Tl substituting for Cd in a sheet of CdBr2 (1 in 12) was studied in DFT-PBEsol, where its ionization energy equals 6.00 eV.

The (100) face of FrCuO (space group No. 63) (thickness t = 9.1 Å) was studied in r²SCAN+D4, where its calculated band gap equals 0.74 eV.

A neutral Sb vacancy (8-fold site) in RbMg4Sb3 (space group P4/mmm) (32-atom cell, from the pure elements) was studied in DFT-HSE06 (remark: doubtful: it includes the strain energy of another functional's geometry), where its formation energy equals 3.34 eV.

Within DFT-HSE06, the (110) face of VW3 (space group No. 225) (thickness t = 6.6 Å) (remark: doubtful: it includes the strain energy of another functional's geometry) is found to have a surface energy of 3.76 J/m².

The neutral point defect Cl_i in Cs2SnCl4Br2 (space group No. 139) (calculated in a cell of 36 atoms) was studied in DD-r²SCANH, where its calculated widest gap near the Fermi level equals 4.015 eV, its calculated gap between filled and empty levels equals 4.015 eV, its net spin moment of the cell equals 1 μB and its largest spin moment on one atom equals 0.529 μB.

The point defect Sb_V in MgV2O4 (space group No. 141) (substituted fraction x = 1/8) was studied in PBEsol+U, where its density of states within about 0.4 eV of the Fermi level equals 0.123 states/eV per atom, its spin polarisation near the Fermi level equals 10.06 %, its net spin moment of the cell equals 3.628 μB and its largest spin moment on one atom equals 2.193 μB.

Within DFT (LDA), Nb5Te4 (space group No. 87) (remark: doubtful: it includes the strain energy of another functional's geometry) is found to have a formation energy of -0.35 eV per atom.

The (110) surface of Ru3RhAl4 (space group P4/mmm) (6.3 Å film) was studied in DFT-HSE06, where its density of states within about 0.2 eV of the Fermi level equals 0.315 states/eV per atom.

Within optB88-vdW, the (110) surface of Sr2In3Bi2 (space group C2/m) (4.7 Å film) (remark: doubtful: it includes the strain energy of another functional's geometry) is found to have a surface energy of 0.52 J/m².

TiNb5Ge3 (space group No. 146) was studied in DFT-PBEsol, where its density of states within about 0.4 eV of the Fermi level equals 0.604 states/eV per atom.

The point defect Au_Zr in tetragonal zirconia (substituted fraction x = 1/16) was studied in vdW-DF-cx (remark: doubtful), where its calculated widest gap near the Fermi level equals 1.662 eV. As measured, undoped ZrO2 (tetragonal, P42/nmc) has a band gap of 5.8 eV.

A neutral S vacancy (site 3 of 6) in NaYP2S6 (space group P-1) (40-atom cell, from the pure elements) was studied in MACE-MPA-0 (machine-learned potential), where its formation energy equals 1.22 eV.

Within SG4, the neutral point defect Zr_i in zirconium monophosphide (space group No. 160) (calculated in a cell of 28 atoms) is found to have a density of states within about 0.4 eV of the Fermi level of 0.372 states/eV per atom.

InGa3Te10 (space group No. 8) was studied in r²SCAN+D3(BJ) (remark: doubtful), where its hole mass (harmonic mean over directions) equals 0.429 m_e.

Within BEEF-vdW, the neutral point defect V_Sn (site 4 of 4) in SrY2Sn9 (space group No. 123) (calculated in a cell of 24 atoms) is found to have a density of states within about 0.4 eV of the Fermi level of 0.488 states/eV per atom.

Bi2STeI2 (space group Pm) was studied in r²SCAN+D3(BJ), where its electron effective mass equals 0.29 electron masses.